First-principles data

At the PET-MAD-S 1.6 (machine-learned potential) level, CuPt-ordered InAs$_{0.5}$Sb$_{0.5}$ shows a volume of 32 Å³/atom. According to LDA, Mg2AsBr (space group R3m) (remark: doubtful; without LO-TO splitting) has a highest optical phonon frequency at Γ of 355 1/cm. At the r²SCAN level, ordered Cd$_{0.5}$Zn$_{0.5}$Te (space group I-42d) shows a Hill shear modulus of 19.36 GPa, an E$_{Hill}$ of 50.82 GPa, an elastic stiffness constant C$_{11}$ of 62.10 GPa, an elastic stiffness constant C$_{12}$ of 37.24 GPa and an elastic stiffness constant C$_{13}$ of 36.93 GPa. According to GGA-PBEsol, ZrNbSrBaO$_{6}$ (space group Pmmm) has a computed E$_{g}$ of 0.0 eV.